1. the reaction CH2CO* → CH2* + CO* on Mo(110): RPBE//rev-vdW-DF2 activation barrier from the adsorbed reactant 0.66 eV, energy of the transition state relative to the gas-phase reactant -1.19 eV
2. reaction Ru(EtCp)(dmpd)* → Ru(CH3C(CH2)CHC(CH2)CH2)(EtCp)* + H* on Ru(10-15), dmpd: 2,4-dimethylpentadienyl: r2SCAN+rVV10//rev-vdW-DF2 (remark: the same calculation in rev-vdW-DF2 missed its lab check; the barrier may be far too high, as the path may not begin at the reactant's lowest pose) activation barrier from the adsorbed reactant 1.07 eV, energy of the transition state relative to the gas-phase reactant -3.63 eV